{"formula": "Co5 Ir4", "sg": "I4/mmm, no. 139", "case": "(110)-oriented surface, 11.0 Å film", "xc": "DFT-PBEsol", "DOS near EF (about ±0.2 eV) [states/eV per atom]": 1.555, "spin polarization P close to the Fermi level [%]": -23.57, "largest local magnetic moment (spin contribution) [Bohr magnetons]": 1.507}
{"formula": "Ru5 V3", "sg": "Pbam, no. 55", "case": "(100)-oriented surface, 10.4 Å film", "xc": "DFT-r2SCAN", "DOS near EF (about ±0.2 eV) [states/eV per atom]": 0.684}
{"formula": "Ir2 La2 P3 Pt2", "sg": "I4̄m2, no. 119", "xc": "SOGGA", "DOS near EF (about ±0.2 eV) [states/eV per atom]": 0.373}
{"formula": "Cu4 Pd4 Pt1", "sg": "I4/mmm, no. 139", "xc": "r2SCAN+rVV10", "DOS near EF (about ±0.2 eV) [states/eV per atom]": 0.695}
{"formula": "As1 Ti1 V1", "sg": "P4/nmm, no. 129", "case": "(100)-oriented surface, 5.3 Å film", "xc": "DFT-PBEsol", "DOS near EF (about ±0.2 eV) [states/eV per atom]": 1.014}
{"formula": "La3Ni3Ge2", "sg": "Cmcm", "case": "(010) surface, 10.3 Å film", "xc": "optB88-vdW", "DOS near EF (about ±0.2 eV) [states/eV per atom]": 0.730}
{"formula": "SrRhZnIn", "sg": "R3m", "xc": "r2SCAN+D3(BJ)", "DOS near EF (about ±0.2 eV) [states/eV per atom]": 0.664, "mean Fermi speed [10⁵ m/s]": 3.555}
{"formula": "FeIrGa", "sg": "P-62m", "xc": "optPBE-vdW", "DOS near EF (about ±0.2 eV) [states/eV per atom]": 0.615, "spin polarization P close to the Fermi level [%]": -23.79, "largest local magnetic moment (spin contribution) [Bohr magnetons]": 2.669}